RuAl (Pm-3m), free-standing 2.95 nm thick (110) film, 14 atomic layers, with 7.9 N atoms/nm² adsorbed in an ordered layer on the top face; PBEsol on rescaled r2SCAN geometries (remark: not checked against measurements); adsorption energy per N atom (against ½ N2, negative if bound, without zero-point energy): -0.31 eV
the aqueous reaction HOOCCOOH + In(OH)2(OGa(OH)2(H2O))(H2O) → Ga(OH)2(OC(O)(C(O)(OH)))(H2O) + In(OH)3(H2O), undissociated molecules at 1 mol/L in pure water, no explicit solvent; PBE0-D3(BJ)/SMD//B3LYP-D4 (remark: checked against only a few measurements); Gibbs energy of reaction at 25 °C: 10.0 kJ/mol
dissociation of adsorbed SiCl$_3$N(CH$_3$)$_2$ into adsorbed N(CH$_3$)$_2$ and adsorbed SiCl$_3$ on the Ru/Si-terminated (110) surface of CsCl-type RuSi; r2SCAN+rVV10//rev-vdW-DF2 (remark: the same calculation in rev-vdW-DF2 missed its lab check; only an estimate, as no saddle converged); activation barrier from the adsorbed reactant: 1.27 eV; energy of the transition state relative to the gas-phase reactant: 0.37 eV
vacancy-compensated Ga-doped Pca2₁ ZrO$_2$, Ga on 6.25% of cation sites and vacancies on 1.56% of O sites, biaxially strained (-2%) (001) film, one Zr$_{30}$Ga$_2$O$_{63}$ special quasi-random supercell, monodomain state, direction 1 the long axis and direction 3 the polar axis, with P measured from fluorite; LDA (remark: not checked against measurements; functionals disagree widely); piezoelectric constant e33: -0.68 C/m²